1. hexagonal Pd₂Si (P6̄2m), point defect Alᵢ: r²SCAN (remark: not checked against measurements) solution energy (against bulk Al) -0.71 eV
2. Si–H oxidation in Si(SiH₃)₃–H (Si cluster model) by CH3CO3H(aq), 3 further explicit waters, etchant at 1 mol/L, one-step oxidation: LC-ωPBE-D3(BJ)/SMD//B3LYP-D4 (remark: this method missed its lab check) Gibbs energy of the transition state relative to the separated reactants (Si-O forms, H-O forms, Si-H breaks, O-O breaks and H transfer, 25 °C) 163.0 kJ/mol
3. capacitor stack at 0 V (film: wurtzite ZnO (0001), both electrodes: N-terminated MoN (0001)), 8 cation planes thick, NiAs-type MoN strained to fit the film, abrupt single-domain model: r2SCAN+rVV10 (remark: not checked against measurements) mean out-of-plane polar cation-anion offset in the bulk 0.63 Å
4. MgO (Fm-3m), Zr on Mg's site, charge +1, spin 1/2, about D4h symmetry, nucleus: O with 5 Mg at 2.06 to 2.14 Å and 1 Zr at 2.18 Å, 2.18 Å from the atom with the most spin, mean of 4 alike: DD-PBE0 on HSE06 geometries isotropic ¹⁷O hyperfine coupling a -1.13 MHz, axial ¹⁷O hyperfine coupling b (A∥ = a + 2b) -6.83 MHz, quadrupole coupling eQVzz/h of ¹⁷O -0.86 MHz, net spin on the atom (in its Voronoi cell) 0.059 electrons
5. a C vacancy near the interface of nitrided SiO2 on the polar faces of 4H-SiC, 0.8 Å into the 4H-SiC from interface 2, the C face, (000-1), of 4H-SiC against nitrided SiO2, at a site bonded to 1 O + 3 Si: HSE (remark: one site in one model) net spin moment (charge state +1) 1 μB, shortest distance across the vacancy, O-Si (charge state +1) 1.68 Å, largest Hirshfeld spin of one atom, on Si (charge state +1) 0.26 μB
6. the reaction Ir(EtCp)(cod)* → Ir(EtCp)* + cod* on Ir(211) precovered with 7.7 NH per nm², 1.82 nm² cell, cod: 1,5-cyclooctadiene: harmonic transition-state theory on optB88-vdW//rev-vdW-DF2 (remark: the same calculation in rev-vdW-DF2 missed its lab check on clean surfaces' barriers; the path may rise further; only an estimate, as no saddle converged; may be too fast, as any rise to the separated fragments isn't counted) log10 of the reaction probability per collision from the gas (300 °C, if the layer doesn't block it) -13.1
7. alpha-Al2O3 (R-3c), C on O's site next to F on O's site, charge +1, spin 1, about C1 symmetry, nucleus: F with 2 Al at 1.87 to 1.97 Å, part of the defect, 2.74 Å from the atom with the most spin: HSE (remark: the ground state is unsure; in a test radical the isotropic part was over 25% off the all-electron value) isotropic ¹⁹F hyperfine coupling a 1.74 MHz, axial ¹⁹F hyperfine coupling b (A∥ = a + 2b) 5.36 MHz
8. polar o-Hf₀.₅Zr₀.₅O₂ co-doped on the cation sublattice with Y (9.38%) and V (9.38%), stress-free, one quasi-random Hf13Zr13Y3V3O64 cell: r²SCAN (remark: the polar phase is strongly distorted) mean static permittivity (at fixed strain) 31.9, static permittivity along the long axis a (at fixed strain) 23.9, static permittivity along b (at fixed strain) 33.4, static permittivity along the polar axis c (at fixed strain) 38.4
9. SiMe3Cl adsorbed on bare monoclinic ZrO2(001), coverage 0.93 per nm², intact: r2SCAN+rVV10 (remark: the surface is metastable, as it has a lower form; at best metastable, as a reacted form is lower in r2SCAN+rVV10; a bond of the surface opens) net Bader charge on the adsorbate 0.05 e, vacuum level shift on adsorption -1.18 eV
10. dissociation of adsorbed cyclo[CH₂CH₂CH₂CH₂CHCH] into cyclo[CH₂CH₂CH₂CHCHCH]* and H* on Si/Ti-terminated Ti₅Si₃(0001): rev-vdW-DF2 (remark: not checked against measurements; the program warned about an electronic state) reaction energy (each species adsorbed separately) -0.89 eV
11. reactant complex of the gas-phase silylation Ni(acac)2 + SiH2Cl2 → Ni(SiHCl2)(acac) + Hacac, triplet; Hacac: acetylacetone (enol), acac: acetylacetonate: r2SCAN-D4//ωB97X-D3(BJ) (ωB97X-V for some structures) (remark: not checked against measurements; a ground state's spin is unsure) enthalpy at 298 K relative to the separated reactants -33.6 kJ/mol
12. otherwise H-covered Si(001)-2×1 with unrebonded SB steps, reaction GeCl4(g) → GeCl3* + Cl* (dissociative adsorption) at two neighbouring atoms of a step's edge (bare Si and bare Si), 4.73 nm² cell: r2SCAN+rVV10 zero-point correction to the adsorption energy before reaction 0.01 eV, zero-point correction to the reaction energy (from the separated reactants to the product) 0.04 eV
13. Si–N bond cleavage by aqueous H₂F₃⁻ in the silicon nitride cluster model SiH(OH)₂-NHSiH₃, 3 further explicit waters, etchant at 1 mol/L, associative path: LC-ωPBE-D3(BJ)/SMD//B3LYP-D4 (remark: this method missed its lab check) Gibbs energy of the reactant complex relative to the separated reactants (25 °C) 20.6 kJ/mol, Gibbs energy of the first transition state relative to the separated reactants (Si-F forms and H transfer, 25 °C) 50.4 kJ/mol, Gibbs energy of the intermediate relative to the separated reactants (adduct, 25 °C) -3.0 kJ/mol, Gibbs energy of the product complex relative to the separated reactants (25 °C) -35.7 kJ/mol
14. the product complex of the gas-phase protolysis Sc(acac)3 + HCl → Sc(acac)2Cl + Hacac, singlet; Hacac: acetylacetone (enol), acac: acetylacetonate: ωB97X-D3(BJ) Sc-O distance (bond that the reaction breaks) 2.20 Å, Sc-O Mayer bond order (bond that the reaction breaks) 0.29, H-Cl distance (bond that the reaction breaks) 3.79 Å, H-Cl Mayer bond order (bond that the reaction breaks) 0.00, Sc-Cl distance (bond that the reaction forms) 2.40 Å, Sc-Cl Mayer bond order (bond that the reaction forms) 0.89
15. cubic W (Pm3̄n), vacancy-mediated Ti diffusion, on W's site, paired with a vacancy of W: optB86b-vdW on r2SCAN geometries (remark: the same calculation in r2SCAN missed its lab check on differences between solutes) activation energy of diffusion with equilibrium vacancies 6.44 eV, activation energy of diffusion at a fixed vacancy concentration 2.83 eV
16. missing O atom with 2 H atoms added, near the boundary of amorphous La₂O₃ on amorphous SiO₂, 1.8 Å into the amorphous La2O3 from interface 1: HSE (remark: one site in one model; the defect moves or rebonds away from this site; a lower structure may be missing; the passivant doesn't stay bonded at the defect; an unsure charge correction; its depth differs with its charge; not checked against measurements) binding energy (positive if bound) relative to 2 separate atoms of interstitial H 5.5 Å into the amorphous La2O3 (Fermi level at the VBM of amorphous La2O3) -1.10 eV
17. hydrogenated amorphous silicon, with 10% H (modelled as H12Si108), reaction Si-H + H2S → Si-SH + H2 of one molecule with one Si-H bond, at one 1.5 Å bond picked for a low product, with the attacked Si bonded to 1 H and 3 Si, and the leaving H to 1 Si: rev-vdW-DF2 on r2SCAN+rVV10 geometries (remark: barely checked against measurements; a learned potential made the glass; other bonds change too; probably about 0.2 eV too low, to judge by coupled cluster on molecules; includes the molecule's move from another atom, where it may react more easily) activation barrier (from the molecule's lowest state beside the bond) 1.71 eV
18. bare WC(0001), ending in W, ordered monolayer of the phosphonic acid C8H19O3P (R-PO(OH)2 → RPO3H* + ½ H2, R = octyl), 3.9 molecules per nm², 2 per cell: r2SCAN+rVV10 on rev-vdW-DF2 geometries (remark: not checked against measurements) reaction energy per molecule (from the uncoated surface and the gas, negative if favourable) -3.36 eV, work function of the uncoated surface 5.15 eV
19. TaO(OH)₂-OTaO(OH)₂ + H2C2O4 Ta-O bond-cleavage step in water, on a cluster model of Ta₂O₅, 3 further explicit waters, etchant at 1 mol/L, a path on which the metal first binds the new group: ωB97M-V/SMD//B3LYP-D4 (remark: this method missed its lab check; the metal has fewer neighbors than in many solids, so may react far more easily than its film; the metal may hold too few waters; ωB97M-V's barriers on metals are below measured ones; forms with a further bridge, which can be much lower, were left out) Gibbs energy barrier at 25 °C (largest rise from the reactants or any minimum reached first) 61.4 kJ/mol, log10 of the Eyring rate per bond in s⁻¹ (25 °C, 1 mol/L of etchant) 2.0
20. bilayer of MoSiGeN4 (N-Si-N-Mo-N-Ge-N from the bottom) on MoSi2N4 sliding from AbBcBbA BcCaCcB to AbBcBbA CaAbAaC stacking, sites lettered from the bottom, anions in capitals, strained to a common lattice: optB86b-vdW (remark: not checked against measurements) lattice constant 2.927 Å, change in the electrostatic potential step (vacuum above minus below) -303.5 mV, switchable 2D polarization (half the magnitude of the change in the vertical dipole per area) 1.344 pC/m, peak interlayer shear stress (out of AbBcBbA BcCaCcB stacking) 494 MPa
21. W/Cu(2 ML)/Rh(111) (single adatom, pseudomorphic film): r2SCAN+rVV10 (remark: this method missed its lab check on metal adatoms; the adatom is metastable, as it's lower once it enters or rearranges the surface; it's partly embedded in the top layer; the program warned about an electronic state; functionals disagree on its spin; the slab's magnetism may be an artefact; the added element's arrangement is assumed) adsorption energy from the free atom (negative if bound) -3.384 eV
22. the 180° domain wall on (010) in polar orthorhombic (Pca21) Hf0.944Y0.028Nb0.028O2, with the tetragonal pattern kept and the polar layers in register, one random arrangement of 216 sites: r2SCAN+rVV10 (remark: not checked against measurements) wall energy 454 mJ/m²
23. amorphous In-Zn-O with In:Zn = 1:2, O atom (of a hydroxyl; neighbours Zn at 2.07 Å (which has 5 O), Zn at 2.13 Å (4 O), In at 2.36 Å (6 O); H at 0.968 Å; 0.97 Å from the defect) at interstitial H (charge +1; as a hydroxyl; nearest metals Zn at 2.5 Å, Zn at 2.5 Å, Zn at 2.7 Å, Zn at 2.7 Å and In at 2.8 Å), 1 eV broadening, energy scale calibrated to ZnO's measured peak: LAK with a full core hole on r2SCAN geometries (remark: not checked against measurements; a learned potential made the glass) peak cross-section of the O K-edge absorption (1st of 4 peaks) 0.96 Mb, peak cross-section of the O K-edge absorption (2nd of 4 peaks) 1.00 Mb, peak cross-section of the O K-edge absorption (3rd of 4 peaks) 0.79 Mb, peak cross-section of the O K-edge absorption (4th of 4 peaks) 0.42 Mb
24. bare rutile SnO2(110), ordered monolayer of the phosphonic acid C8H19O3P (R-PO(OH)2 → RPO3H* + H*, R = octyl, H* on a surface anion), 2.33 molecules per nm², 1 per cell: optB88-vdW on rev-vdW-DF2 geometries (remark: this kind of calculation missed its lab check; sensitive to the slab's thickness; such changes were mostly too negative; protons moved, so the layer isn't quite the equation's product) change in work function on coating (the step in the vacuum level, with no band bending) -1.25 eV